DFT results

With GGA-PBEsol, we obtain for C at the symmetric Σ9 (114)[1-10] tilt GB in Rh (fcc) (0.82 solute atoms/nm²) (remark: the same calculation in r2SCAN missed its lab check) a segregation energy from its most stable site in bulk Rh (negative if bound) (most stable site) of -0.55 eV.